Computed values

Formula  Symmetry  System  Functional  Remark  Result
bixbyite Y2O3  -  Si atom occupying an Y lattice site (Si_Y), charge +2, spin 1/2, on the Y site with 6 O at a mean 2.28 Å, about C1 symmetry, nucleus: O with 1 Si at 1.68 Å and 3 Y at 2.53 to 2.79 Å, 2.92 Å from the atom with the most spin  r²SCAN on HSE06 geometries  -  nuclear quadrupole coupling constant of ¹⁷O -3.82 MHz; Voronoi atomic spin population ρ 0.035 electrons
alpha-Al2O3  R-3c  Pt atom occupying an Al lattice site (Pt_Al), charge 0, spin 1/2, about C1 symmetry, nucleus: O with 4 Al at 1.82 to 2.01 Å, 4.26 Å from the atom with the most spin  HSE06  the sign means little, as η is near 1  nuclear quadrupole coupling constant of ¹⁷O 2.17 MHz; η 0.96
baddeleyite-type HfO2  -  La atom occupying a Hf lattice site (La_Hf), charge +2, spin 3/2, about C1 symmetry, nucleus: O with 1 O at 2.09 Å and 4 Hf at 2.20 to 2.45 Å, 8.04 Å from the atom with the most spin  r²SCAN on HSE06 geometries  a lower, rearranged state exists  nuclear quadrupole coupling constant of ¹⁷O -6.56 MHz; Voronoi atomic spin population ρ 0.425 electrons
monoclinic ZrO2  P2_1/c  pair made of an Al atom occupying a Zr lattice site and a Ga atom occupying a Zr lattice site (Al_Zr–Ga_Zr), charge -1, spin 1/2, about C1 symmetry, nucleus: O with 1 Al at 1.95 Å and 2 Zr at 2.04 to 2.05 Å, 2.38 Å from the atom with the most spin  r²SCAN on HSE06 geometries  this charge is never the stable one  nuclear quadrupole coupling constant of ¹⁷O -1.37 MHz; Voronoi atomic spin population ρ 0.125 electrons